DFT results

* CH overlayer on tetragonal MoSi<sub>2</sub>(110) (mixed Mo/Si termination), 1.25 nm² cell: RPBE//rev-vdW-DF2 (remark: not checked against measurements; the surface itself rearranges; may be far too high, as forms that rebuild the surface were set aside) E<sub>f</sub> per adsorbate at 9.6 nm⁻² (average, referenced to CH<sub>4</sub>(g) and H<sub>2</sub>(g)) 2.05 eV
* atomic P adlayer on Al/Co-terminated CoAl(110), 0.91 nm² cell: r2SCAN+rVV10//rev-vdW-DF2 (remark: not checked against measurements; the slab's lower magnetic state isn't used) E<sub>f</sub> per adsorbate at 1.1 nm⁻² (average, referenced to PH<sub>3</sub>(g) and H<sub>2</sub>(g)) -1.69 eV, E<sub>f</sub> per adsorbate at 4.4 nm⁻² (average, referenced to PH<sub>3</sub>(g) and H<sub>2</sub>(g)) -1.67 eV, E<sub>f</sub> per adsorbate at 11.0 nm⁻² (average, referenced to PH<sub>3</sub>(g) and H<sub>2</sub>(g)) -1.12 eV, E<sub>f</sub> per adsorbate at 13.2 nm⁻² (average, referenced to PH<sub>3</sub>(g) and H<sub>2</sub>(g)) -1.04 eV, E<sub>f</sub> per adsorbate at 15.4 nm⁻² (average, referenced to PH<sub>3</sub>(g) and H<sub>2</sub>(g)) -0.91 eV, E<sub>f</sub> per adsorbate at 17.6 nm⁻² (average, referenced to PH<sub>3</sub>(g) and H<sub>2</sub>(g)) -0.81 eV
* Si-terminated C54-TiSi<sub>2</sub>(111) with an adlayer of SiF, 1.36 nm² cell: optB88-vdW//rev-vdW-DF2 (remark: not checked against measurements; lies above a mixture of thinner and denser layers in rev-vdW-DF2) mean energy of formation per adspecies at a surface density of 7.3 nm⁻², relative to HF(g), SiH<sub>4</sub>(g) and H<sub>2</sub>(g) -1.39 eV
* OH* on Ir(111), 1.03 nm² cell: rev-vdW-DF2 E<sub>f</sub> per adsorbate at 1.0 nm⁻² (average, referenced to H<sub>2</sub>O(g) and H<sub>2</sub>(g)) 0.20 eV, E<sub>f</sub> per adsorbate at 15.5 nm⁻² (average, referenced to H<sub>2</sub>O(g) and H<sub>2</sub>(g)) -0.07 eV
* BH* on Mo(110), 1.12 nm² cell: r2SCAN+rVV10//rev-vdW-DF2 (remark: lies above a mixture of thinner and denser layers in rev-vdW-DF2) E<sub>f</sub> per adsorbate at 2.7 nm⁻² (average, referenced to BH<sub>3</sub>(g) and H<sub>2</sub>(g)) -2.03 eV, E<sub>f</sub> per adsorbate at 15.2 nm⁻² (average, referenced to BH<sub>3</sub>(g) and H<sub>2</sub>(g)) -1.89 eV
* NH adsorbed on Al/Ni-terminated NiAl(110), 0.94 nm² cell: r2SCAN+rVV10//rev-vdW-DF2 (remark: not checked against measurements; the surface itself rearranges) E<sub>f</sub> per adsorbate at 10.7 nm⁻² (average, referenced to NH<sub>3</sub>(g) and H<sub>2</sub>(g)) -0.28 eV, E<sub>f</sub> per adsorbate at 12.8 nm⁻² (average, referenced to NH<sub>3</sub>(g) and H<sub>2</sub>(g)) -0.17 eV
* an adlayer of C2H5 on W(110), 1.14 nm² cell: optB88-vdW//rev-vdW-DF2 E<sub>f</sub> per adsorbate at 0.9 nm⁻² (average, referenced to CH<sub>4</sub>(g) and H<sub>2</sub>(g)) 0.51 eV, E<sub>f</sub> per adsorbate at 2.6 nm⁻² (average, referenced to CH<sub>4</sub>(g) and H<sub>2</sub>(g)) 0.55 eV, E<sub>f</sub> per adsorbate at 3.5 nm⁻² (average, referenced to CH<sub>4</sub>(g) and H<sub>2</sub>(g)) 0.58 eV, E<sub>f</sub> per adsorbate at 5.3 nm⁻² (average, referenced to CH<sub>4</sub>(g) and H<sub>2</sub>(g)) 0.64 eV, E<sub>f</sub> per adsorbate at 6.1 nm⁻² (average, referenced to CH<sub>4</sub>(g) and H<sub>2</sub>(g)) 0.81 eV, E<sub>f</sub> per adsorbate at 7.9 nm⁻² (average, referenced to CH<sub>4</sub>(g) and H<sub>2</sub>(g)) 1.11 eV
* an adlayer of atomic Si on Ru(10-15), 1.35 nm² cell: RPBE//rev-vdW-DF2 E<sub>f</sub> per adsorbate at 14.8 nm⁻² (average, referenced to SiH<sub>4</sub>(g) and H<sub>2</sub>(g)) -0.94 eV
* OH adsorbed on Ni/Si-terminated NiSi(111), 1.16 nm² cell: optB88-vdW//rev-vdW-DF2 (remark: not checked against measurements; the surface itself rearranges) E<sub>f</sub> per adsorbate at 12.1 nm⁻² (average, referenced to H<sub>2</sub>O(g) and H<sub>2</sub>(g)) -1.07 eV
* Me-amd adlayer on Ni(111), 0.85 nm² cell, Me-amd: N,N'-dimethylacetamidinate: RPBE//rev-vdW-DF2 (remark: not checked against measurements) mean energy of formation per adspecies at a surface density of 1.2 nm⁻², relative to CH<sub>4</sub>(g), NH<sub>3</sub>(g) and H<sub>2</sub>(g) 5.42 eV, mean energy of formation per adspecies at a surface density of 2.4 nm⁻², relative to CH<sub>4</sub>(g), NH<sub>3</sub>(g) and H<sub>2</sub>(g) 5.61 eV, mean energy of formation per adspecies at a surface density of 3.5 nm⁻², relative to CH<sub>4</sub>(g), NH<sub>3</sub>(g) and H<sub>2</sub>(g) 6.19 eV
* adlayer of EtCp on Si-terminated CoSi2(111), 1.12 nm² cell: optB88-vdW//rev-vdW-DF2 (remark: not checked against measurements) E<sub>f</sub> per adsorbate at 0.9 nm⁻² (average, referenced to CH<sub>4</sub>(g) and H<sub>2</sub>(g)) 6.36 eV, E<sub>f</sub> per adsorbate at 1.8 nm⁻² (average, referenced to CH<sub>4</sub>(g) and H<sub>2</sub>(g)) 6.41 eV, E<sub>f</sub> per adsorbate at 2.7 nm⁻² (average, referenced to CH<sub>4</sub>(g) and H<sub>2</sub>(g)) 6.41 eV, E<sub>f</sub> per adsorbate at 3.6 nm⁻² (average, referenced to CH<sub>4</sub>(g) and H<sub>2</sub>(g)) 6.54 eV
* atomic carbon adsorbed as a layer on Rh(211), 1.07 nm² cell: optB88-vdW//rev-vdW-DF2 E<sub>f</sub> per adsorbate at 0.9 nm⁻² (average, referenced to CH<sub>4</sub>(g) and H<sub>2</sub>(g)) 1.07 eV, E<sub>f</sub> per adsorbate at 3.7 nm⁻² (average, referenced to CH<sub>4</sub>(g) and H<sub>2</sub>(g)) 1.29 eV
* an adlayer of Me-amd on Ni-terminated δ-Ni2Si(100) (axes b < a < c), 1.57 nm² cell, Me-amd: N,N'-dimethylacetamidinate: optB88-vdW//rev-vdW-DF2 (remark: not checked against measurements; the surface itself rearranges; a forced packing, past saturation) mean energy of formation per adspecies at a surface density of 4.5 nm⁻², relative to CH<sub>4</sub>(g), NH<sub>3</sub>(g) and H<sub>2</sub>(g) 3.78 eV, mean energy of formation per adspecies at a surface density of 5.1 nm⁻², relative to CH<sub>4</sub>(g), NH<sub>3</sub>(g) and H<sub>2</sub>(g) 4.47 eV
* an adlayer of CH3C on Al-terminated Al3Ti(110), 1.4 nm² cell: r2SCAN+rVV10//rev-vdW-DF2 (remark: not checked against measurements; the surface itself rearranges; at best metastable in rev-vdW-DF2) E<sub>f</sub> per adsorbate at 8.6 nm⁻² (average, referenced to CH<sub>4</sub>(g) and H<sub>2</sub>(g)) 2.65 eV
* NH adlayer on the Ru/Si-terminated RuSi(110) surface (CsCl structure), 0.97 nm² cell: rev-vdW-DF2 (remark: not checked against measurements; the surface itself rearranges) E<sub>f</sub> per adsorbate at 10.3 nm⁻² (average, referenced to NH<sub>3</sub>(g) and H<sub>2</sub>(g)) -0.06 eV, E<sub>f</sub> per adsorbate at 12.3 nm⁻² (average, referenced to NH<sub>3</sub>(g) and H<sub>2</sub>(g)) 0.04 eV, E<sub>f</sub> per adsorbate at 14.4 nm⁻² (average, referenced to NH<sub>3</sub>(g) and H<sub>2</sub>(g)) 0.21 eV, E<sub>f</sub> per adsorbate at 16.5 nm⁻² (average, referenced to NH<sub>3</sub>(g) and H<sub>2</sub>(g)) 0.36 eV
* an adlayer of atomic O on Al/Rh-terminated RhAl(110), 1.01 nm² cell: r2SCAN+rVV10//rev-vdW-DF2 (remark: not checked against measurements; the surface itself rearranges; at best metastable in rev-vdW-DF2; lies above a mixture of thinner and denser layers in rev-vdW-DF2; may be far too high, as forms that rebuild the surface were set aside) E<sub>form</sub> per adsorbate (mean, 13.8 nm⁻², O<sub>2</sub>(g) reference) -2.68 eV